{"formula": "Ga4AlInAs2Sb4", "sg": "C2", "xc": "r2SCAN+rVV10+SOC", "excess enthalpy over a mechanical mixture of Imm2 Ga₂AlAsSb₂ and Imm2 Ga₂InAsSb₂ [meV/atom]": -0.344}